DFT results

With r2SCAN+rVV10, we obtain for an F atom (bonded to 2 Mo of the surface) of reacted ClF3 (split into Cl (on Mo) and 3 × F (on Mo)) on (110) surface of molybdenum with a 2×1 superstructure of oxygen in threefold hollows at half-monolayer coverage (surface coverage 0.89 nm⁻²) (remark: other products may be lower) a shortest bond length F-Mo (to the surface) of 2.07 Å, a longest bond length F-Mo (to the surface) of 2.14 Å and a height above the adsorbate-free surface's top heavy atom of 0.5 Å.